Simulation summary

SiHCl3 adsorbed on Si(100) (2×1) reconstructed surface with every dimer atom capped by one Cl (supercell area of 1.18 nm²) was studied in r2SCAN+rVV10, where its shortest Cl_mol···Cl_surf contact equals 3.56 Å.